Computed values

- amorphous InGaZnO4 (cooled at 3 K/ps), O atom (bonded to 1 In and 3 Zn; 2.84 Å from the defect) at interstitial H (charge -1; as a hydroxyl; nearest metals Ga at 2.4 Å, Zn at 2.5 Å, Zn at 2.6 Å, In at 2.7 Å and In at 2.8 Å): r²SCAN (remark: such values missed their lab check; a learned potential made the glass; metals trap two of the electrons, and in HSE06 such forms are almost never as stable as charge +1; includes a lasting rearrangement of the glass) C_Q (e²qQ/h) of ¹⁷O 1.07 MHz, quadrupolar asymmetry 0.85